First-principles data

Calculations on BiOsO4 [P-1] with r2SCAN meta-GGA yield a crystal density of 9.94 g cm⁻³, an energy relative to competing phases of 8 meV/atom and an E_coh of 4.86 eV atom⁻¹. With r2SCAN+rVV10, we obtain for MgMnTa2Se6 [P1] (remark: the magnetic order is undecided) a magnetic moment per atom of 0.20 μB/atom. With r2SCAN meta-GGA, we obtain for BeBP3 [I4_1md] a B0 of 121 GPa. With r2SCAN meta-GGA, we obtain for ScMn3Si [Fm-3m] a highest magnetic moment on any atom of 3.75 μ_B, a net magnetization of 0.01 T and a modulus of the electron spin polarization P(EF) of 19 %. Calculations on FeTiO3F [Cc] with r2SCAN+U yield a highest magnetic moment on any atom of 3.94 μ_B and an energy gain of the FM state over the most stable alternative spin configuration of -117.4 meV per magnetic atom. Calculations on YCo2Al2B [P4/mmm] with r2SCAN meta-GGA (remark: the magnetic order is undecided) yield a highest magnetic moment on any atom of 0.71 μ_B, a net magnetization of 0.18 T, a modulus of the electron spin polarization P(EF) of 23 % and an energy gain of the FM state over the most stable alternative spin configuration of 0.0 meV per magnetic atom. Calculations on ordered Ta0.5Nb0.5Os4 [C2] (compare: mixture) with RPBE yield a volume calculated with the RPBE functional of 15.16 A^3/atom and an E_form (GGA-RPBE) of -0.116 eV atom⁻¹. Calculations on Cs2HgO2 [I4/mmm] with r2SCAN meta-GGA yield a magnetic moment per atom of 0.00 μB/atom.